Calculated properties

amorphous phase of InGaZnO4 (270 K/ps quench), In atom (bonded to 7 O; 2.78 Å from the defect) at interstitial H (charge +1; as a hydroxyl; nearest metals In at 2.6 Å, In at 2.7 Å, In at 2.8 Å, Ga at 2.8 Å and Zn at 2.9 Å) / LAK on r²SCAN geometries (remark: such values missed their lab check, which had only other elements; a learned potential made the glass; includes a lasting rearrangement of the glass) / quadrupole coupling constant C_Q of ¹¹⁵In -123 MHz
anatase TiO2 with 1 La for Ti and 1 interstitial H in 8 formula units, lowest arrangement found, stress-free, space group P1, the ideal anatase cell's axes a ≤ b, single domain at 0 K and fixed strain / DFT-PBEsol (remark: the same calculation in r2SCAN+rVV10 missed its lab check; the cell is polar, so this may be a frozen ferroelectric's response) / relative permittivity εr in the a direction from the D–E chord between ±1 MV/cm 58.9 / P_ind at 1 MV/cm along the less polarizable of +a and −a 4.93 μC/cm2 / stored energy density ∫E dP from 0 to 1 MV/cm along a, in the stiffer sense 2.29 J/cm³ / induced polarization along the a axis at 1 MV/cm for the softer field polarity 5.32 μC/cm2 / energy storage density at 1 MV/cm along the a axis, in the softer sense 2.49 J/cm³
2×2 Ga adatom structure of clean GaN(0001), neutral Ge atom on Ga's site, 1.05 nm² surface cell / r²SCAN+rVV10 (remark: the polar slab has an unscreened field) / mean length of the Ge atom's bonds to the host (in an adatom's place) 2.52 Å / mean length of the Ge atom's bonds to the host (in the top atomic layer (a site that bears an adatom)) 2.15 Å / mean length of the Ge atom's bonds to the host (in the top atomic layer (a threefold site)) 1.94 Å / avg. Ge-host bond length (Ge in atomic layer 3) 1.88 Å / mean length of the Ge atom's bonds to the host (in the fifth atomic layer) 1.88 Å
vapor-phase W(C6H6)2 splitting into neutral W(C6H6) and C6H6 fragments / r²SCAN-D4//ωB97X-D3(BJ) (remark: not checked against measurements; a ground state's spin is unsure) / BDE at 0 K 4.09 eV
amorphous In-Ga-Zn oxide (In:Ga:Zn = 3:2:1), O atom (bonded to 1 In and 2 Ga; 2.68 Å from the defect) at an O vacancy (charge 0; the missing O was bonded to 3 In and 1 Ga; nearest metals In at 1.4 Å, Ga at 2.1 Å, In at 2.3 Å, In at 2.6 Å and Zn at 3.3 Å) / DFT (r2SCAN) (remark: such values missed their lab check; a learned potential made the glass; it may ionize in a larger cell; the sign means little, as η is near 1) / electric quadrupole coupling constant C_Q of the O-17 nucleus -5.13 MHz / electric field gradient asymmetry parameter 0.97
gaseous RuF2(NH2)⁻, triplet, anion of: amidodifluororuthenium / ωB97X-D3(BJ) / distance between the central Ru atom and a coordinating F atom 1.933 Å / distance between Ru and N 1.937 Å / F-Ru-F bond angle 160 ° / smallest F–Ru–N valence angle 96 ° / widest F–Ru–N angle 104 °
gaseous MoCpCl(CO)2, name: dicarbonylchloro(cyclopentadienyl)molybdenum / ωB97M-V//ωB97X-D3(BJ) (remark: not checked against measurements; spin-contaminated) / vertical detachment energy of the anion 2.37 eV
wurtzite zinc oxide (space group P63mc, no. 186), Rh_Zn / hybrid DFT (HSE06) (remark: a charge may not be stable) / ZPL energy for electron capture by the +1 charge state 1.35 eV / relaxation energy for electron capture in charge state +1 1.10 eV / average phonon energy ⟨ħω⟩ for electron trapping at a defect of charge +1 62 meV / lower-bound estimate of the Huang–Rhys parameter S for electron trapping in charge state +1 17.7 / classical barrier for nonradiative electron capture in the +1 charge state 0.01 eV